Simulation summary

DD-RSH-CAM run on B3 AlAs, substitutional antimony impurity at the aluminum site finished: d_min(Sb–As), q = +2 = 2.59 Å, antimony displacement from the lattice site in the +2 charge state = 0.05 Å, d_min(Sb–As), q = +1 = 2.64 Å, antimony displacement from the lattice site in the +1 charge state = 0.06 Å, d_min(Sb–As), q = 0 = 2.66 Å, antimony displacement from the lattice site in the 0 charge state = 0.51 Å